DFT results

compound	space group	case	functional	remark	result	measured
CoGe2	Cmce	-2% uniaxial strain along [100]	CHGNet 0.3.0 (machine-learned potential)	-	strain-induced change in total energy 1.686 meV per atom; uniaxial stress σ (positive in tension) -1.575 GPa	-
SrO2	Pa-3	-	r2SCAN	-	heat of formation -2.04 eV per atom	SrO2 (tetragonal, I4/mmm): formation enthalpy = -633.5 kJ/mol, or -2.189 eV/atom (298 K)
Al6N5As	R3, #146	-	PET-OMAD-S (machine-learned potential)	-	shear modulus (VRH average) 87.81 GPa; Young's modulus E in the Hill approximation 222.4 GPa; elastic tensor component C11 291.9 GPa; elastic tensor component C12 116.0 GPa; elastic tensor component C13 80.27 GPa; elastic tensor component C33 291.5 GPa	-
Nb-Rh compound NbRh2	Fd-3m, #227	-	r2SCAN	-	mass density 10.71 g/cm3; average nearest-neighbor distance 2.685 Å; a-axis lattice constant 7.182 Å; mean distance d_avg of the 6 nearest atoms from the Rh site 2.539 Å	-
Ag2Li2TiS4	I-42m	-	r2SCAN-L	-	median photon energy hν for optical transitions 4.319 eV	-
PbSn4S5	R-3m	-1.2% uniaxial strain along [0001]	PBEsol	-	mean atomic volume 24.0 Å^3/atom	-
BaZnGe2O6	R-3	-	PBEsol	-	mean atomic volume 14.1 Å^3/atom	-
Be-Ti-Ir-Ga compound BeTiIrGa	F-43m, #216	-	SCAN	-	heat of formation -0.68 eV per atom	-
lithium magnesium zinc fluoride (Li2MgZnF6)	P4/mmm, #123	-	r2SCAN+D3(BJ)	-	mass density 3.050 g/cm3; average nearest-neighbor distance 2.090 Å; a-axis lattice constant 3.896 Å; lattice constant c 7.803 Å; mean distance d_avg of the 4 nearest atoms from the Zn site 1.948 Å	-
21R-SiC	-	sheared by +2.25% between the [1-100] and [0001] axes	r2SCAN	-	average nearest-neighbor distance 1.878 Å; minimum first-shell coordination distance d_min of C 1.876 Å; longest center-to-vertex distance in the C coordination polyhedron 1.895 Å	-
Mg2SiO4	C2/m, #12	-	TPSS	-	heat of formation -2.68 eV per atom	Mg2SiO4 (Pnma): formation enthalpy = -2174 kJ/mol (298 K)
rubidium yttrium indium chloride (RbYIn2Cl6)	R3, #146	-	HSE06	-	effective mass of electrons 0.98 mₑ	-
Cs4Ca2Cl4IBr3	Amm2, #38	uniaxial strain ∥ [010]: +1%	RS-DDH	doubtful: differences from other cells or methods may come from unequal k-meshes, smearings or other settings	calculated E_g (direct) 6.864 eV	-
ordered CoGe0.4Si0.6	P2/m, #10	-	PBEsol	-	mean atomic volume 11.1 Å^3/atom	-
zinc lead tin nitride (ZnPbSn4N2)	P-6m2, #187	-	optB88-vdW	-	mean atomic volume 22.6 Å^3/atom	-
Pt6Al8Si	R-3	-	PBEsol+SOC	-	mean density of states in a window of roughly ±0.4 eV centred on E_F 0.187 states/eV per atom	-